Calculated properties

* bixbyite In2O3(111) ALD starting surface with 3.4 bridging hydroxyls (OH) per nm², reaction OH* + HCOOH → O2CH* + H2O (surface group's replacement), in-plane supercell area 1.78 nm²: rev-vdW-DF2//r2SCAN+rVV10 (remark: not checked against measurements) reaction energy for the lowest-energy site found, between separated reactants and separated products -0.78 eV
* interstitial H in amorphous In-Sb-O with an In/Sb atomic ratio of 5/1, 12 potential electron traps sampled, Fermi level at the conduction band bottom: HISS (remark: a learned potential made the glass; not checked against measurements) fraction of sites with thermodynamically stable charge state +1 100 %
* the gas-phase ligand exchange Co(acac)2 + BCl3 → Co(acac)Cl + BCl2OC(CH3)(CHC(CH3)(O)), acac: acetylacetonate: ωB97X-D3(BJ) new Co–Cl bond length in the first product 2.14 angstrom, Mayer's bond order for the new cobalt-chlorine bond in the first-listed product 1.01, Hirshfeld partial charge on the Co atom of the first product 0.42 e, B-O bond length in the second product (bond formed by the reaction) 1.50 angstrom, Mayer bond order between the newly bonded B and O atoms in the second product 1.82, Hirshfeld charge on B in the second product 0.14 e
* InSb:Si (F-43m, N_Si = 2.3×10²⁰ cm⁻³, 1.56% of In sites), neutral dopant repeated periodically, cell clamped at the dopant-free r2SCAN+rVV10 lattice, SO coupling ignored: TASK on r2SCAN geometries (remark: not checked against measurements) rms electron–impurity matrix element times supercell volume at momentum transfer 0.83 Å⁻¹, 0.75 eV from the band edge 320 eV Å³
* Si3H8 adsorbed on Ni/Si-terminated NiSi(111) precovered with 8.6 CO per nm², 1.16 nm² cell: RPBE//rev-vdW-DF2 (remark: the same calculation in rev-vdW-DF2 missed its lab check on clean surfaces; the surface itself rearranges) chemisorption or physisorption energy (negative if bound) 0.35 eV
* monolayer TiOF2 (NbOI2 type), antipolar state, polarization alternating row by row of cells, polar form's lattice parameters: r2SCAN+rVV10 (remark: not checked against measurements; the polar form is unstable) total energy minus that of the polar form -20.70 meV per 8-atom cell
* one gallium atom on free-standing monolayer 1H-WS2 with oxygen in place of one sulfur of the upper face, as adsorbed, incident from above: r2SCAN+rVV10 (remark: the spin state depends on the k-mesh) Hirshfeld spin moment of Ga 0.00 μB, total spin moment M_tot 1 μB
* NbB2 (space group P6/mmm), Cl trapped at a vacancy of B, Cl next to 1 B: r²SCAN (remark: the real crystal is probably full of vacancies, unlike this ideal one) shortest chlorine-boron distance 1.75 angstrom, Cl offset from the closest perfect-lattice B position (a vacancy) 0.62 angstrom
* monoclinic zirconium oxide (space group P2_1/c), germanium–niobium complex (Ge(Zr)–Nb(Zr)), charge -1, atom: Ge with 3 O at 1.94 to 2.03 Å, part of the defect: HSE06 ΔSCF on r2SCAN geometries (remark: such values missed their lab check) Ge 2p core-level binding energy shift relative to substitutional Ge on the Zr site in charge state 0 -2.10 eV
* amorphous In-Ga-Zn oxide (In:Ga:Zn = 4:1:1), O atom (bonded to 3 In at 2.00 to 2.15 Å), defect-free, quenched sample 7: r2SCAN with semicore states (remark: such values missed their lab check; a learned potential made the glass) ¹⁷O C_Q 3.91 MHz
* Al2 As1 Sb1 (space group P-4m2), titanium interstitial defect, atomically ordered alloy, growth limit most favourable to defect formation, titanium chemical potential of -1.17 eV measured from the element: r2SCAN+rVV10 with HSE06 band edges (remark: a lower state may be missing; an unsure finite-size correction; not checked against measurements) formation energy E_f of the defect with charge +3 for a Fermi level at the top of the valence band 1.04 eV
* β-Si3N4(0001) with 6.0 NH2 and 6.0 NH per nm², band of the C-C stretch of CH bonded to two C and Ru (mixed with the bend of CH bonded to two C and Ru; the higher in wavenumber of 2 such; one mode per cell) at the reacting site after the step Ru(chd)(CO)3 → Ru(chd)(CO)2* + CO (chd = 1,3-cyclohexadiene), 1.5 nm² cell: r2SCAN+rVV10 (remark: not checked against measurements; the product may have lower forms) out-of-plane IR intensity per cell 2.0 km/mol
* ZnInGaO4 (IGZO) (space group R3m), substitutional antimony impurity at the zinc site, ordered model, q = +2, 1 unpaired electron(s), no phonon–free-carrier scattering, 1×10²⁰ cm⁻³ defects, direction-averaged: PBEsol (partly with r2SCAN force constants) + T-matrix and Boltzmann transport (remark: the same calculation in r2SCAN missed its lab check on dopants that give free carriers; the defect's scattering is probably a little low; leaves out scattering by the defect's spin or reorientation; the real, disordered material conducts heat much less well) lattice thermal conductivity at 300 K with defect scattering from force-constant changes only 16.5 W/m-K
* wurtzite ZnO containing 25 at.% manganese relative to total cations, unstressed, one Zn36Mn12O48 SQS, uniform polarity inversion across the flat-layer hexagonal state: r2SCAN+rVV10 (remark: an electronic state is unsure) cell volume per cation at the saddle point 23.12 Å3, c/a ratio at the transition state 1.301
* amorphous Ga-Zn-O with Ga:Zn = 5:1, O atom (bonded to 2 Ga; 3.14 Å from the defect) at an O vacancy holding one H (charge -1; as H on metal; the missing O was bonded to 3 Ga; nearest metals Ga at 1.6 Å, Ga at 1.7 Å, Ga at 2.1 Å, Ga at 3.2 Å and Ga at 3.6 Å): HSE06 on r2SCAN geometries (remark: such values missed their lab check; a learned potential made the glass; metals trap two of the electrons) ¹⁷O C_Q 5.65 MHz
* otherwise passivated Si(001)-(2×1):H surface, reaction F* + H* → HF(g) (recombinative desorption) at facing atoms of two dimer rows (Si-F and Si-H), A_cell = 2.36 nm²: HSE06-D3(BJ)//r2SCAN+rVV10 with a ωB97M-V cluster correction (remark: r2SCAN+rVV10 missed its lab check on barriers) reaction barrier 3.54 eV, reverse energy barrier from the product state before desorption 0.03 eV
* the gas-phase protolysis Ir(acac)(cod) + (CH3)2NNH2 → Ir(CH3N(CH3)NH)(cod) + Hacac, Hacac: acetylacetone (enol), acac: acetylacetonate, cod: 1,5-cyclooctadiene: r2SCAN-D4//ωB97X-D3(BJ) (remark: the same calculation in ωB97M-V missed its lab check on activation energies; the saddle lies below the separated products) enthalpy of the singlet transition state relative to the separated reactants at 298 K 57.3 kJ mol⁻¹
* loss of one H atom from adsorbed CH3OH to the Mo(321) surface, leaving CH3O* and H*, at a bromine precoverage of 6.3 atoms per nm², slab cell with a surface area of 1.11 nm²: RPBE//rev-vdW-DF2 activation energy (Ea) relative to the adsorbed reactant state 0.47 eV, Ea,rev (from separately adsorbed products) 1.73 eV, transition-state energy relative to that on the clean surface, both referenced to the gas phase 0.56 eV
* hydroxylated (001) face of anatase-phase TiO2 bearing 4.7 terminal OH groups per square nanometer, surface O atom (bonded to Ti, and to Ti of the adsorbate; 0.1 Å below the adsorbate-free surface's top heavy atom) beside the adsorbed product of the step O-TiI3* + H2O → O-TiI2(OH)* + HI (earlier: TiI4 binds at O-H and loses I as HI), adsorbed at an areal density of 0.78/nm²: HSE06 ΔSCF on r2SCAN+rVV10 geometries (remark: its lab check passed, but had no case like this; the real surface's full reconstruction is left out; the product may have lower forms) BE(O 1s) relative to E_vac of the surface prior to adsorption (single-line experimental calibration) 536.03 eV, O 1s binding energy shift relative to the substrate peak 0.27 eV
* HfZrO4 (hafnium zirconate) (space group P2_1), substitutional palladium impurity at the hafnium site, ordered alloy: G0W0 from r2SCAN + r2SCAN relaxation energies (remark: less sure for a partly filled d or f shell; the host's gap may be too narrow; not converged with the cell's size; not checked against measurements) (0/1+) defect level above the top of the valence band 0.64 eV, (1−/0) defect level above the top of the valence band 2.07 eV, (2−/1−) defect level above the top of the valence band 2.91 eV, (3−/2−) defect level above the top of the valence band 3.89 eV, (4−/3−) defect level above the top of the valence band 4.27 eV
* α-cristobalite SiO2(101) with a single-silanol density of 4.9 nm⁻², band of the bend of CH bonded to two C and Hf (the 5th highest in wavenumber of 7 such; one mode per cell) at the reacting site after the step O-H* + Hf(MeCp)2Me(OMe) → O-Hf(MeCp)Me(OMe)* + MeCpH, 1.6 nm² per periodic cell: GGA-PBEsol (remark: not checked against measurements; the product may have lower forms) out-of-plane IR intensity per cell 18 km/mol
* ZrC (zirconium(IV) carbide) (space group Fm-3m), substitutional iridium impurity at the zirconium site: optB86b-vdW on r2SCAN geometries (remark: not checked against measurements) solution energy of Ir relative to bulk Ir and bulk Zr 4.50 eV
* near-interface oxygen interstitial in SiO2/4H-SiC(1-100), 0.1 Å into amorphous SiO2 from interface 2, bonded to 1 C + 2 Si at charge +2 and to 2 Si at charge -2: TASK (remark: one site in one model; one charge is only metastable; the same calculation in HSE06 missed its lab check) thermodynamic charge-state transition energy (+2/+1) measured from the valence band top of 4H-SiC -0.03 eV
* I⁻ coordination to aqueous [InI(H2O)5]²⁺ forming [InI2(H2O)4]⁺ and releasing H2O: DLPNO-CCSD(T)/CBS//B3LYP-D4 plus ωB97M-V/SMD solvation with no outer waters (remark: the same calculation in ωB97M-V/SMD missed its lab check; the method's mean absolute error on like measurements is 9.5 log units) log₁₀ K_bind (25 °C) 8.1
* amorphous In-Ga-O with In:Ga = 1:2, Ga atom (bonded to 4 O; to 5 O without the defect; 1.86 Å from the defect) at an O vacancy (charge 0; the missing O was bonded to 1 In and 2 Ga; nearest metals Ga at 1.6 Å, In at 1.7 Å, Ga at 1.9 Å, Ga at 3.0 Å and Ga at 3.4 Å): r²SCAN (remark: such values missed their lab check; a learned potential made the glass) ⁷¹Ga NMR quadrupolar coupling parameter C_Q -15.7 MHz, EFG asymmetry parameter η 0.80
* InMe3 adsorbed on bare amorphous HfO2, coverage 0.84 per nm², reacted: split into InC2H6 (on O) and CH3 (on Hf), 1 In-C bond opened: RPBE-D3//r2SCAN+rVV10 (remark: not checked against measurements; one small patch, and a learned potential made the glass; other products may be lower) reactive adsorption energy from the gas (negative if exothermic) -1.63 eV
* amorphous Ga-Zn-O with Ga:Zn = 2:1, H atom (neighbours Ga at 1.54 Å (which has 3 O); nearest O at 2.80 and 2.87 Å) at interstitial H (charge -1; as H on metal; nearest metals Ga at 1.5 Å, Ga at 3.3 Å, Zn at 3.3 Å, Ga at 3.3 Å and Ga at 3.4 Å): HSE06 on r2SCAN geometries (remark: such values missed their lab check, which had only other elements; a learned potential made the glass; usually not the lowest form at this charge; includes a lasting rearrangement of the glass) C_Q(²H) 0.079 MHz, EFG asymmetry parameter η 0.03
* interstitial H in amorphous In-Al oxide (In:Al = 2:1), 12 sampled sites that can trap electrons, Fermi level at the conduction band minimum: HSE06 (relaxed in HSE06) (remark: a learned potential made the glass; not checked against measurements) fraction of sites with thermodynamically stable charge state +1 100 %
* Mo3Si (trimolybdenum silicide) (space group Pm-3n), vacancy-mediated copper diffusion, Mo sublattice, paired with V_Mo, rich limits at the elemental references or the onset of spontaneous vacancy formation, other compounds not considered: RPBE on r2SCAN geometries (remark: the same calculation in r2SCAN missed its lab check; an upper bound; diffusion in real samples may be far faster) diffusion activation energy at the equilibrium vacancy concentration under Mo-rich conditions 3.61 eV, diffusion activation energy at the equilibrium vacancy concentration under Si-rich conditions 3.21 eV
* an As dangling bond (backed by two Ga and one As) near the interface of Al2O3 on As-terminated GaAs(001), 1.2 Å into the GaAs from interface 1, the upper As-terminated (001) face of GaAs against Al2O3, total charge 0, reaction: As• + H2O → As-OH + H: LC-ωPBE (remark: one path at one site in one model; the released atom ends up bonded, not free; not checked against measurements) energy of the reaction-path starting point relative to the neutral dangling bond and H2O at infinite separation -0.51 eV, ETS − E(DB⁰) − E(H2O, gas) 0.44 eV, ΔEFS vs. DB⁰ + H2O(g) -0.76 eV
* HF attack on a SiF3-SnH3 cluster representing SiGeSn with Si–Sn bond rupture in aqueous medium, explicit solvation by 3 further H2O, 1 mol dm⁻³ etchant, by an associative mechanism: ωB97M-V/SMD//B3LYP-D4 (remark: this method missed its lab check) electronic energy of the product complex relative to the isolated reactants -146.8 kJ mol⁻¹
* Cu2O (space group Pn-3m), interstitial H, net spin 0 μB at charge +1 and 1 μB at charge 0, in a metastable form at charge 0: HSE06 (remark: from an extrapolated curve; such values missed their lab check) energy released on relaxing charge state 0 from the equilibrium geometry of charge state +1 to its own 0.76 eV